Simulation summary

[r2SCAN+rVV10] hydroxyl-terminated bixbyite In₂O₃(111) with 3.4 bridging OH groups per square nanometer, band of the symmetric Hf-Cl stretch of Cl bonded to Hf (mixed with the antisymmetric In-O stretch of OH bonded to three In; one mode per cell) at the reacting site after the step O-H* + HfCl4 → O-HfCl3* + HCl, A_cell = 1.8 nm² (remark: such values missed their lab check in r2SCAN+rVV10; the product may have lower forms; less sure, as it couples to atoms that were held): vibrational frequency in the harmonic approximation = 332 cm^-1, harmonic wavenumber with deuterium substituted for hydrogen = 327 cm^-1
[HSE06] diamond-cubic germanium, Zn interstitial defect, at the measured lattice, charge +1, spin 1/2, about Td symmetry, nucleus: Zn with 10 Ge at 2.56 to 2.88 Å, part of the defect and with the most spin (remark: probably depends on the cell's size; the isotropic part lacks core polarization): ⁶⁷Zn HFC tensor eigenvalue of least magnitude = 853 MHz, ⁶⁷Zn HFC tensor eigenvalue of intermediate magnitude = 853 MHz, ⁶⁷Zn principal hyperfine coupling constant (largest in magnitude) = 853 MHz
[LAK on r2SCAN geometries] amorphous InGaZnO_x (In/Ga/Zn molar ratio 3/1/1), O atom (bonded to 4 In; 2.97 Å from the defect) at interstitial H (charge -1; as a hydroxyl; nearest metals Zn at 2.5 Å, In at 2.6 Å, In at 2.6 Å, Ga at 2.6 Å and In at 2.9 Å) (remark: such values missed their lab check; a learned potential made the glass; metals trap two of the electrons, and in HSE06 such forms are almost never as stable as charge +1; includes a lasting rearrangement of the glass): oxygen-17 quadrupolar coupling C_Q = 2.13 MHz
[HSE06] HfSiO4 [I41/amd], Si on Hf's site next to interstitial H, in its lowest form at each charge (remark: not checked against measurements): (+2/+1) thermodynamic transition level above the valence band edge = 0.34 eV, ∂(ε(+2/+1) − E_VBM)/∂P = -10 meV/GPa, ∂(E_CBM − ε(+2/+1))/∂P = 34 meV/GPa
[PBEsol] perovskite SrTiO₃ with 1 Sr replaced by Ca and 1 Ti by Zr in a supercell of 8 formula units, one SQS supercell relaxed to zero stress, P1 symmetry, a_pc ≤ b_pc ≤ c_pc, monodomain, fixed-strain response at T = 0 K (remark: the same calculation in r2SCAN+rVV10 missed its lab check; the perovskite cell's tilts and polarity may come from its cation order; seems to include a switch that may be irreversible; the cell is polar, so this may be a frozen ferroelectric's response; omits the quantum motion that keeps real SrTiO3 non-polar): dielectric constant along b between fields of ±1 MV/cm = 206, induced polarization along b at 1 MV/cm (stiffer sense) = 7.86 μC/cm², energy storage density at 1 MV/cm along b, in the stiffer direction = 3.54 J/cm³, induced polarization ΔP at E = 1 MV/cm in the more polarizable sense of b = 28.45 μC/cm², b-axis energy storage density (ESD) at 1 MV/cm in the softer sense = 7.81 J/cm³
[optB88-vdW//rev-vdW-DF2] dissociative step O₂* → 2 O* on the Ir(211) slab precovered to 1.6 hfac nm⁻², 1.82 nm² cell, hfac: hexafluoroacetylacetonate (remark: the same calculation in rev-vdW-DF2 missed its lab check on clean surfaces' barriers): E_TS − E_IS, with the adsorbed reactant as initial state = 0.00 eV, reverse barrier referenced to the products adsorbed separately = 1.99 eV
[RPBE//r2SCAN+rVV10] β-Si₃N₄(0001) surface with 6.0 NH₂/nm² and 6.0 NH/nm², reaction N-H* + N-Al(NH2)2* → (N)2Al(NH2)* + NH3 (condensation; following N-H* + AlMe3 → N-AlMe2* + CH4 and then N-AlMe2* + NH3 → N-AlMe(NH2)* + CH4 and then N-AlMe(NH2)* + NH3 → N-Al(NH2)2* + CH4; the grafted Al is bonded to one N and two NH2 of the surface), lateral cell size 1.50 nm² (remark: not checked against measurements): activation energy = 0.65 eV, transition-state energy relative to the adsorbed products = 0.06 eV
[HSE06 at r2SCAN's lattice] BN (boron nitride) [F4̄3m, #216], N-on-B antisite, charge +1, C3v symmetry, atom: the defect's N, with 3 N as neighbours: highest single-atom vibrational wavenumber with all other atoms frozen = 888 cm^-1